amorphous-phase InGaZnO4, Ga atom (bonded to 4 O; 2.85 Å from the defect) at interstitial H (charge +1; as a hydroxyl; nearest metals Ga at 2.3 Å, In at 2.7 Å, In at 2.8 Å, Ga at 2.8 Å and In at 3.0 Å) | HSE06 on r2SCAN geometries (remark: such values missed their lab check; a learned potential made the glass) | NQCC C_Q for Ga-71: -20.4 MHz
amorphous-phase Ga2O3, Ga atom (bonded to 4 O; 3.60 Å from the defect) at an O vacancy holding one H (charge -1; as H on metal; the missing O was bonded to 3 Ga; nearest metals Ga at 1.7 Å, Ga at 1.9 Å, Ga at 2.2 Å, Ga at 2.7 Å and Ga at 3.2 Å) | LAK on r2SCAN geometries (remark: such values missed their lab check; a learned potential made the glass; metals trap two of the electrons, and in HSE06 such forms are almost never as stable as charge +1) | NQCC C_Q for Ga-71: 4.1 MHz